CuAu-I ordered InGaAs2, In_Ga (q = 0), vs. pure elements, 32 atoms/cell
functional: GGA-PBEsol
remark: doubtful: it includes the strain energy of another functional's geometry
defect formation energy: 0.08 eV

NiP (nickel monophosphide) [Pbca]
functional: GGA-PBEsol
calculated band gap: 0.00 eV

hexagonal diplatinum silicide
functional: GGA-PBEsol
lattice constant a: 6.491 Å
lattice constant c: 3.544 Å
density: 16.11 g/cm³
mean distance to the nearest neighbour: 2.420 Å
mean distance from Pt to its 4 nearest neighbours: 2.542 Å
lab value: a = 6.44, c = 3.573 Å (Fe2P type), density = 16.271 g/cm³ (β, Fe2P type, X-ray density)

Sb2S3 (antimony trisulfide) [R-3m], V_Sb (q = 0), 35-atom simulation cell, +1.5% equibiaxial strain parallel to (0001)
functional: PBE+D3(BJ)
mean outward shift of the defect site's first shell of neighbours: 0.096 Å
largest shift of a host atom: 0.184 Å